Calculated properties

DFT (PBEsol) predicts that a neutral Al-on-As antisite in Al2PAs (R3m) (under +1.2% of biaxial strain in the (0001) plane ({111} on the underlying cubic axes), 28-atom cell) has a net spin moment of the cell of 1.999 μB and a largest spin moment on one atom of 0.181 μB. DFT (PBEsol) predicts that a neutral Fe vacancy in MgFeF4 (Cmmm) (24-atom cell) has a net spin moment of the cell of 14 μB and a largest spin moment on one atom of 4.058 μB. r2SCAN meta-GGA predicts that a Co atom occupying a Cr lattice site (Co$_{Cr}$) in monoclinic copper(I) chromite (CuCrO$_2$) (C2/m, No. 12) (1 in 8) has a net spin moment of the cell of 3 μB and a largest spin moment on one atom of 2.813 μB. revTPSS gives a Ge atom occupying an Al lattice site (Ge$_{Al}$) in trigonal ordered In$_{0.5}$Al$_{0.5}$Sb (P3m1, No. 156) (under -1% of biaxial strain in the (0001) plane, 1 in 9) (remark: doubtful) a net spin moment of the cell of 0.500 μB and a largest spin moment on one atom of 0.052 μB. r2SCAN+D3(BJ) gives As substituting for S in Hf2SSe3 (P3m1) (1 in 4) (remark: doubtful) a net spin moment of the cell of 0.224 μB and a largest spin moment on one atom of 0.037 μB. DFT-LDA gives a neutral Ga vacancy (next to 1 As and 3 P) in Ga3Al2P4As (Imm2) (30-atom cell) (remark: doubtful) a net spin moment of the cell of 1.022 μB. DFT (PBE) predicts that a neutral vacancy on the Sn sublattice (V$_{Sn}$) in rhombohedral Zn$_2$SnGeO$_6$ (R3, No. 146) (40-atom cell) has a net spin moment of the cell of 4 μB and a largest spin moment on one atom of 0.339 μB. DFT (PBE) gives a neutral P vacancy (next to 1 Ga and 3 In) in In2GaAlP4 (R3m) (32-atom cell) (remark: doubtful) a net spin moment of the cell of 0.087 μB and a largest spin moment on one atom of 0.007 μB. DFT-LDA gives N substituting for O (site 1 of 3) in Ta2O5 (Cmmm) (1 in 20) a net spin moment of the cell of 1 μB and a largest spin moment on one atom of 0.472 μB. r2SCAN+rVV10 predicts that an O atom occupying a N lattice site (O$_{N}$) (site 2 of 2) in β-trisilicon tetranitride (1 in 16) (remark: doubtful) has a net spin moment of the cell of 0.107 μB and a largest spin moment on one atom of 0.011 μB. DFT (PBEsol) predicts that a P atom occupying an O lattice site (P$_{O}$) (site 3 of 4) in monoclinic ordered Zr$_{0.25}$Ti$_{0.75}$O$_2$ (P2, No. 3) (1 in 16) has a net spin moment of the cell of 0.965 μB and a largest spin moment on one atom of 0.170 μB. DFT (PBE) predicts that N substituting for O (next to 3 Mg and 1 Zn) in MgZnO2 (P3m1) (under +0.8% of biaxial strain in the (0001) plane, 5.56% N) has a net spin moment of the cell of 0.999 μB and a largest spin moment on one atom of 0.408 μB. PBE+D3(BJ) predicts that P substituting for Se (site 2 of 2) in Ga4TeSe2S (P3m1) (12.5% P) (remark: doubtful) has a net spin moment of the cell of 0.369 μB and a largest spin moment on one atom of 0.042 μB. PBE+D3(BJ) gives Sb substituting for Sn in CdSnF6 (R-3) (under +3% of biaxial strain in the (0001) plane, 1 in 4) a net spin moment of the cell of 1 μB and a largest spin moment on one atom of 0.610 μB. r2SCAN meta-GGA gives a Bi atom occupying a Se lattice site (Bi$_{Se}$) (site 3 of 5) in trigonal ordered WSe$_{1.25}$Te$_{0.75}$ (P3m1, No. 156) (1 in 15) (remark: doubtful: the moment doesn't fit the electron count, so bands are partly filled on this k-mesh) a net spin moment of the cell of 0.567 μB and a largest spin moment on one atom of 0.120 μB. r2SCAN meta-GGA gives a neutral vacancy on the Zn sublattice (V$_{Zn}$) (site 3 of 4) in 8H-zinc(II) sulfide (P6$_3$mc, No. 186) (48-atom cell) (remark: doubtful: the moment doesn't fit the electron count, so bands are partly filled on this k-mesh) a net spin moment of the cell of 1.062 μB and a largest spin moment on one atom of 0.128 μB.